Calculated properties

According to PBE0@PBE, BaCdAsF (P4/nmm, no. 129) (uniaxial strain ε = +3% along [001]) has a computed band gap of 2.49 eV. According to HSEsol, Pb4SSe2Te (Pmm2) (-3% biaxial strain in the (001) plane) has a computed band gap of 0.63 eV. According to HSE06, HfZr2TiO8 (C222, no. 21) (+1% biaxial strain parallel to (001)) has a computed band gap of 4.59 eV. As measured, unstrained MgO (Fm-3m) has a band gap of 7.8 eV (direct). According to PBE, MgO (R-3m, no. 166) (+0.5% biaxial strain parallel to (0001)) has a computed band gap of 3.93 eV. At the HSE06@PBE level, a 2D form of GeSe shows a computed band gap of 1.26 eV. At the HSE06@PBE level, MgZn5O6 (P3m1, no. 156) shows a computed band gap of 2.70 eV. According to LDA, Pd2CoNiO4 (P2/m) (-1.5% uniaxial strain along [001]) has a computed band gap of 0.00 eV. At the optB88-vdW level, Nb3MoN4 (Pmm2) (+1.5% uniaxial strain along [010]) shows a computed band gap of 0.00 eV. According to HSE06, ScInN2 (P4/mmm, no. 123) (uniaxial strain ε = +1.2% along [110]) has a computed band gap of 1.37 eV. According to GFN1-xTB (tight binding), Mo4SSe7 (Pm, no. 6) (uniaxial strain ε = +1% along [100]) (remark: doubtful: it relaxed to a cell whose proportions differ from the given one's by over 8%) has a computed band gap of 0.90 eV. At the HSE06@PBE level, SiCO4 (P21) (-2.4% biaxial strain in the (001) plane) shows a computed band gap of 8.55 eV. According to LDA, CsYTi2O6 (P4/mmm) (at 2.5 GPa) has a computed band gap of 1.36 eV.